{"formula": "α-quartz SiO2", "sg": "P3221", "case": "C on Si's site, charge +1, C1 symmetry, local vibrational mode: the highest of 2", "xc": "r2SCAN meta-GGA", "share of the mode's kinetic energy (on the defect's C)": 0.67, "share of the mode's kinetic energy (on an O 1.27 Å from the defect's C)": 0.20, "share of the mode's kinetic energy (on an O 1.28 Å from the defect's C)": 0.08, "angle of the motion from the c axis (for the defect's C) [degrees]": 53}
{"formula": "4H-SiC", "case": "antisite C on the Si sublattice adjacent to antisite C on the Si sublattice, 4H polytype, charge +2, C1 symmetry, local vibrational mode: the 4th highest of 4 found about its light atoms, mostly of atoms other than the defect's C and C, in a phonon gap", "xc": "r2SCAN meta-GGA", "remark": "the structure may be metastable in r2SCAN; the structure changed as it relaxed; further local modes may be missing", "share of the mode's kinetic energy (on a C 1.84 Å from the defect's C)": 0.44, "share of the mode's kinetic energy (on a C 1.62 Å from the defect's C)": 0.14, "share of the mode's kinetic energy (on a C 1.63 Å from the defect's C)": 0.05, "share of the mode's kinetic energy (on a C 1.50 Å from the defect's C)": 0.03}
{"formula": "m-HfO2", "case": "N substituting for O adjacent to Ti substituting for Hf, charge +3, at a 3-fold site of O, C1 symmetry, local vibrational mode: the only one", "xc": "r2SCAN meta-GGA", "remark": "the structure may be metastable in r2SCAN", "share of the mode's kinetic energy (on the defect's N)": 0.57, "share of the mode's kinetic energy (on an O 1.44 Å from the defect's N)": 0.24, "share of the mode's kinetic energy (on an O 1.45 Å from the defect's N)": 0.17}
{"formula": "GaN", "case": "interstitial F atom, charge -1, C3v symmetry, local vibrational mode: the 2nd highest of 4 found about its light atoms, mostly of atoms other than the defect's F, 2-fold degenerate", "xc": "r2SCAN meta-GGA", "remark": "further local modes may be missing", "share of the mode's kinetic energy (on an N 2.31 Å from the defect's F, the higher in share of 2 such)": 0.29, "share of the mode's kinetic energy (on an N 2.31 Å from the defect's F, the lower in share of 2 such)": 0.28, "share of the mode's kinetic energy (on an N 2.30 Å from the defect's F)": 0.23, "share of the mode's kinetic energy (on the defect's F)": 0.09}
{"formula": "beta-Si3N4", "sg": "P63/m", "case": "Mg on Si's site next to interstitial H, charge 0, Cs symmetry, local vibrational mode: the 3rd highest of 3 found about its light atoms, mostly of atoms other than the defect's H, in a phonon gap", "xc": "r2SCAN meta-GGA", "remark": "may lie within the host's longitudinal optical band", "share of the mode's kinetic energy (on an N 1.03 Å from the defect's H)": 0.43, "share of the mode's kinetic energy (on a nearby Si, the higher in share of 2 such)": 0.15, "share of the mode's kinetic energy (on a nearby Si, the lower in share of 2 such)": 0.13, "share of the mode's kinetic energy (on a nearby N)": 0.03}
{"formula": "InP", "case": "antisite P on the In sublattice adjacent to Si substituting for In, charge +1, Cs symmetry, local vibrational mode: the 2nd highest of 10 found about its light atoms", "xc": "r2SCAN meta-GGA", "remark": "the defect has a further local mode, which wasn't calculated; further local modes may be missing", "share of the mode's kinetic energy (on the defect's Si)": 0.55, "share of the mode's kinetic energy (on a P 2.29 Å from the defect's Si)": 0.28, "share of the mode's kinetic energy (on a P 2.34 Å from the defect's Si)": 0.06, "share of the mode's kinetic energy (on a P 2.33 Å from the defect's Si)": 0.06, "share of the mode's kinetic energy (on a P 2.21 Å from the defect's Si)": 0.03, "angle of the motion from a ⟨100⟩ direction (for the defect's Si) [degrees]": 26}
{"formula": "diamond cubic Si", "sg": "Fd-3m", "case": "C on Si's site next to interstitial N, charge -1, Cs symmetry, local vibrational mode: the 5th highest of 5", "xc": "r2SCAN meta-GGA", "share of the mode's kinetic energy (on the defect's C)": 0.77, "share of the mode's kinetic energy (on a Si 2.02 Å from the defect's C, the higher in share of 2 such)": 0.07, "share of the mode's kinetic energy (on a Si 2.02 Å from the defect's C, the lower in share of 2 such)": 0.07, "share of the mode's kinetic energy (on a Si 1.94 Å from the defect's C)": 0.03, "share of the mode's kinetic energy (on a Si 1.63 Å from the defect's N)": 0.02, "angle of the motion from a ⟨110⟩ direction (for the defect's C) [degrees]": 0}
{"formula": "α-Al2O3", "sg": "No. 167", "case": "Zn substituting for Al adjacent to an interstitial H atom, charge 0, C1 symmetry, local vibrational mode: the 3rd highest of 3, a bend or wag of H across its bond to O", "xc": "r2SCAN meta-GGA", "share of the mode's kinetic energy (on the defect's H)": 0.84, "share of the mode's kinetic energy (on an O 0.99 Å from the defect's H)": 0.07, "angle of the motion from the c axis (for the defect's H) [degrees]": 69}
{"formula": "zinc-blende SiGe", "sg": "F-43m", "case": "P on Ge's site next to interstitial H, an ordered alloy, charge 0, C3v symmetry, local vibrational mode: the 3rd highest of 4, 2-fold degenerate", "xc": "r2SCAN meta-GGA", "share of the mode's kinetic energy (on a Si 1.54 Å from the defect's H)": 0.34, "share of the mode's kinetic energy (on the defect's P)": 0.17, "share of the mode's kinetic energy (on a Si 2.32 Å from the defect's P, the highest in share of 3 such)": 0.08, "share of the mode's kinetic energy (on a Si 2.32 Å from the defect's P, the 2nd highest in share of 3 such)": 0.07, "share of the mode's kinetic energy (on a Si 2.32 Å from the defect's P, the 3rd highest in share of 3 such)": 0.07, "share of the mode's kinetic energy (on a nearby Ge)": 0.04}
{"formula": "β-Ga2O3", "case": "C substituting for O adjacent to a Ga interstitial, charge +1, at a 3-fold site of O and a 4-fold site of Ga, C1 but nearly Cs symmetry, local vibrational mode: the only one", "xc": "r2SCAN meta-GGA", "share of the mode's kinetic energy (on the defect's C)": 0.88, "share of the mode's kinetic energy (on a Ga 1.82 Å from the defect's C)": 0.05}
{"formula": "InGaZnO4", "sg": "No. 10", "case": "Al substituting for Ga adjacent to an O interstitial, Ga and Zn ordered in rows, charge +2, C1 symmetry, local vibrational mode: the highest of 5", "xc": "r2SCAN meta-GGA", "share of the mode's kinetic energy (on the defect's O)": 0.59, "share of the mode's kinetic energy (on an O 1.44 Å from the defect's O)": 0.28, "share of the mode's kinetic energy (on an O 1.48 Å from the defect's O)": 0.11}
{"formula": "bixbyite In2O3", "sg": "No. 206", "case": "N substituting for O adjacent to the In vacancy, charge +2, C1 symmetry, local vibrational mode: the highest of 3 found about its light atoms", "xc": "r2SCAN meta-GGA", "remark": "the defect has a further local mode, which wasn't calculated", "share of the mode's kinetic energy (on the defect's N)": 0.50, "share of the mode's kinetic energy (on an O 1.25 Å from the defect's N)": 0.35, "share of the mode's kinetic energy (on an O 1.27 Å from the defect's N)": 0.15, "angle of the motion from a ⟨111⟩ direction (for the defect's N) [degrees]": 12}